{"compound": "gaseous Se(SiMe3)F⁻", "system": "doublet, rearranged, anion of: fluoro(trimethylsilyl)selenium", "method": "ωB97X-D3(BJ)", "Hirshfeld charge on Se [e]": -0.30, "Hirshfeld charge on F [e]": -0.30, "integrated spin density on the Se atom (Hirshfeld partitioning)": 0.90, "integrated spin density on the F atom (Hirshfeld partitioning)": 0.02}
{"compound": "interstitial H in amorphous In-Ga oxide (In:Ga = 1:1)", "system": "charge -1, with H bonded to Ga at 1.65 Å, In at 2.30 Å, and 2.25 Å from the nearest O", "method": "r²SCAN", "remark": "a learned potential made the glass; this method's wavenumbers just missed their lab check", "highest harmonic vibrational frequency of H [1/cm]": 1672, "Bader charge of H [e]": -0.50}
{"compound": "sinoite (disilicon dinitride oxide)", "system": "P_Si defect", "method": "HSE06", "remark": "this method missed its lab check", "highest stable charge state [e]": 1, "minimum stable charge state [e]": -1}
{"compound": "4H-silicon carbide", "space_group": "P6₃mc, #186", "system": "nearest-neighbor F_C–Fᵢ pair, 4H polytype, charge +1, spin 1/2, on the quasi-cubic site of C, about C1 symmetry, nucleus: Si with 1 F at 1.76 Å and 3 C at 1.83 to 1.85 Å, 3.64 Å from the atom with the most spin", "method": "HSE06", "remark": "probably depends on the cell's size; the isotropic part lacks core polarization", "²⁹Si principal hyperfine coupling constant (smallest in magnitude) [MHz]": -12.3, "²⁹Si principal hyperfine coupling constant (intermediate in magnitude) [MHz]": -12.7, "²⁹Si A-tensor eigenvalue of greatest magnitude [MHz]": -49.7}